DFT results

Sn$_3$Te$_2$Se in C2/c by HSE06 => calculated bandgap energy 0.00 eV
TiMnCoSi in F-43m by HSE06 => calculated bandgap energy 1.53 eV
CaNpO$_2$(SeO$_3$)$_2$ in P$\bar{1}$ by HSE06 => calculated bandgap energy 3.10 eV
C22H14BrN3 in Cc by HSE06 => calculated bandgap energy 3.16 eV